DFT results

| Crystal | Space group | Functional | V/N [Å³/atom] |
|---|---|---|---|
| Hf2Zr4GaSb2 | Amm2, No. 38 | HISS | 21.5 |